amorphous In-Ga oxide (In:Ga = 3:1), O atom (bonded to 3 In and 1 Ga; to 2 In and 1 Ga without the defect; 3.60 Å from the defect) at an O vacancy with one H 2.3 Å away (charge -1; as H on metal; the missing O was bonded to 4 In; the metals nearest to the vacant site are Ga at 1.6 Å, In at 2.2 Å, In at 2.3 Å, In at 2.6 Å and In at 3.7 Å) by r2SCAN (remark: not checked against measurements; a learned potential made the glass; it may ionize in a larger cell; metals trap two of the electrons, and in HSE06 such forms are almost never as stable as charge +1; without the cell's charged background, about 0.2 eV higher per unit of positive charge; with the core hole its sign may differ) -> initial-state O 1s core-level binding energy shift relative to the O average in the defect-free film 0.67 eV, initial-state oxygen 1s core-electron binding energy minus that of the same atom without the defect 0.18 eV
amorphous 2:1:2 indium-gallium-zinc oxide, O atom (neighbours Zn at 1.94 Å (which has 4 O), Zn at 1.95 Å (5 O), Zn at 1.96 Å (4 O), Zn at 2.02 Å (4 O)), pristine, quenched model 5 by r2SCAN (remark: not checked against measurements; a learned potential made the glass) -> initial-state O 1s core-level binding energy shift relative to the O average in the defect-free film 0.16 eV